First-principles data

* monoclinic ordered Ba0.5Sr0.5S3 in C2, no. 5, m/n superlattice, m = 1, n = 1: PET-MAD-S 1.6 (machine-learned potential) formation energy -1.28 eV per atom
* orthorhombic manganese iron lead germanide (Mn4Fe2Pb3Ge3) in Pmma, no. 51, m/n superlattice, m = 2, n = 2: r2SCAN density of states within about 0.4 eV of the Fermi level 0.541 states/eV per atom, spin polarisation near the Fermi level 3.30 %, largest spin moment on one atom 3.086 μB
* HfTiGe in P4/mbm, 1 + 1 superlattice: MS2 (remark: doubtful: it includes the strain energy of another functional's geometry) formation energy -0.66 eV per atom
* orthorhombic Au-Zn-Cu compound Au2Zn3Cu3 in Pmmn, no. 59, m/n superlattice, m = 2, n = 2: PBEsol theoretical band gap 0.00 eV